At the r2SCAN meta-GGA level, the neutral Pd self-interstitial in La2Pd2Cd (P4/mbm) (30-atom simulation cell) shows a DOS within ~0.4 eV of EF of 0.571 states/eV per atom.
According to GGA-PBE, Ba2TaSnO6 (P4/mmm) has a DOS within ~0.4 eV of EF of 0.099 states/eV per atom.
At the GGA-PBE level, C49 titanium disilicide shows a DOS within ~0.4 eV of EF of 0.285 states/eV per atom.
At the DFT-LDA level, InAl3C3 (P-6m2) shows a DOS within ~0.4 eV of EF of 0.256 states/eV per atom.